Task: estimate the DFT (PBE) result for Cd6Hg2MgZnTe10 (space group Pm) (remark: doubtful: the gap is so narrow that the bands may be inverted).
Answer: CBM effective mass 0.03 m_e